- Y-Ni-In-Ga compound Y₃NiIn₂Ga₃ in P6̄2m, (101̄0) surface plane, 12.3 Å thick layer: r2SCAN meta-GGA theoretical band gap 0.00 eV
- Ta₃Bi₂S₆ (tantalum bismuth sulfide) in P6₃/mcm, neutral interstitial He atom, 44-atom supercell, elemental reference states: GAM (remark: doubtful: it includes the strain energy of another functional's geometry) formation energy 0.34 eV
- low-cristobalite BeF₂(001) surface, 5.0 Å thick layer: r2SCAN meta-GGA ionization potential 9.81 eV
- InGaAl2P4 in I-42m: HSE06 hybrid DFT theoretical band gap 2.33 eV
- InGa5N5Sb in P3m1, neutral Ga vacancy (site 5 of 5), 36-atom cell, from the pure elements: DFT-LDA (remark: doubtful: it includes the strain energy of another functional's geometry) formation energy 5.84 eV
- Y-Ru-Ir compound Y₄RuIr₂ in R3̄m, (0001) surface plane, 15.5 Å thick layer: r2SCAN+D3(BJ) surface energy 1.15 J/m²
- Mg2Ge2PSbAs2 in C2: HSE06 hybrid DFT mean distance from As to its 4 nearest neighbours 2.539 Å, mean distance from Sb to its 4 nearest neighbours 2.706 Å
- Ti-V-Mo compound TiV₂Mo in Fm3̄m: v2-sregTM density of states within about 0.2 eV of the Fermi level 1.801 states/eV per atom, mean Fermi velocity 3.514 10⁵ m/s
- Ti-Mo compound Ti₃Mo₂, (0001)-oriented film, ~9 Å thick ({111} of the parent cubic lattice), outermost Ti replaced by Mn: HSE06 hybrid DFT density of states within about 0.2 eV of the Fermi level 0.474 states/eV per atom
- Pd-Au-Al compound PdAu₃Al in C2/m: SevenNet-0 (machine-learned potential) (remark: without LO-TO splitting) highest zone-center phonon frequency 278 cm⁻¹
- Zr2Ti2CrN5 in I4mm, neutral Ti vacancy (site 1 of 2), 50-atom cell: HSE12s (remark: not the ground state; doubtful) net spin moment of the cell 13.26 μB
- NpB₂C in R3̄m, S atom occupying a B lattice site, 1 in every 12 substituted: SevenNet-l3i5 (machine-learned potential) substitution energy 1.04 eV